Computed values

CsYHf2O6 (P2/m) was studied in r²SCAN0, where its volume equals 18.5 Å³ per atom.

Within r²SCAN, Tl<sub>2</sub>Ba<sub>2</sub>Mg<sub>11</sub>Sb<sub>2</sub>F<sub>34</sub> (P-1, No. 2) is found to have a shear modulus of 33 GPa and a Young's modulus of 83 GPa.

SnSiSe4 (I-42m) was studied in r²SCAN+rVV10, where its net magnetic moment equals 0.00 μB per atom.

Within GGA-PBEsol, the (11-21) Cr<sub>3</sub>N surface (P6<sub>3</sub>22, No. 182) (no spin) is found to have a surface energy of 2.79 J/m².

Within r²SCAN's bands fitted to HSE06's (with spin-orbit coupling), AgScSe<sub>2</sub> (R3m, No. 160) (temperature: 300, bands: hse06, carriers: holes, doping: 19) is found to have a band gap of the bands used, in HSE06 with spin-orbit coupling of 1.58 eV.

Within HSE, LiZr<sub>4</sub>Rh<sub>4</sub>Cu<sub>3</sub>Sn<sub>4</sub> (P-43m, No. 215) is found to have a computed band gap of 0.28 eV.

Nd7ThB48 (I4/mmm) was studied in r²SCAN, where its contrast of the reflectance between polarisations at 555 nm equals 0 points.

Within the bands' velocities (r²SCAN, with PBEsol's spin-orbit correction), CsCl-type TaMo (spin-orbit: if heavy) is found to have a plasma energy in r2SCAN, with any correction for spin-orbit coupling of 7.88 eV.

Na<sub>2</sub>Mg<sub>3</sub>Te<sub>4</sub> (Pm, No. 6) was studied in r²SCAN, where its net magnetic moment equals 0.00 μB per atom.

Cs<sub>2</sub>Rb<sub>8</sub>Cr<sub>11</sub>Te<sub>16</sub> (Cm, No. 8) (temperature: 300) was studied in Boltzmann equation in r²SCAN, where its mean width of the phonons, as a share of their frequency, in r2SCAN at 300 K equals 5.0 % and its share of the lattice thermal conductivity that is tunnelling between modes in r2SCAN at 300 K equals 39 %.

Within r²SCAN, the (110) cubic SnWO<sub>4</sub> surface is found to have a surface energy of 0.28 J/m².

PtAsP (P2<sub>1</sub>3, No. 198) was studied in r²SCAN, where its net magnetic moment equals 0.00 μB per atom.

YNb3O6 (P6322) was studied in HSE, where its computed least direct gap equals 2.20 eV.

Ca<sub>2</sub>Ge<sub>3</sub>O<sub>8</sub> (C2/m, No. 12) (temperature: 300) was studied in Boltzmann equation in r²SCAN, where its mean lattice thermal conductivity at 300 K by the Boltzmann equation in r2SCAN equals 7.58 W/(m K), its lattice thermal conductivity in r2SCAN at 300 K in the worst direction equals 5.96 W/(m K), its ratio of the lattice thermal conductivity in r2SCAN at 300 K in the best direction to that in the worst equals 1.7, its mean width of the phonons, as a share of their frequency, in r2SCAN at 300 K equals 2.5 % and its share of the lattice thermal conductivity that is tunnelling between modes at 300 K by the Boltzmann equation in r2SCAN equals 6.00 %.

PtHg (P4/mmm) was studied in GGA-PBEsol, where its bulk modulus equals 179 GPa.

Sr8Be2GeSi5O16(BO3)4 (P2) was studied in HSE, where its computed band gap equals 6.24 eV.